With DFT-HSE06, we obtain for Ca₃Mg₃In₂Ga (P6̄2m, no. 189) (remark: doubtful) a density of states within about 0.2 eV of the Fermi level of 0.436 states/eV per atom.